compound  space group  method  300 K effective density of valence-band states NV [cm⁻³]  valence-band separation Ev1 − Ev2 within the VBM spin channel [eV]  splitting between the highest spin-up and highest spin-down valence states [eV]
monoclinic copper plutonium bromide (Cu₂PuBr₆)  P2₁/c  r2SCAN+rVV10  5.8e+20  0.00  0.14